Computed values

| Crystal | Space group | Theory | Magnetization M [Bohr magnetons per atom] |
|---|---|---|---|
| Mg3 P4 Y2 | P2/m, No. 10 | r2SCAN | 0.00 |
| Bi3 V1 | Pnma, No. 62 | r2SCAN+rVV10 | 0.00 |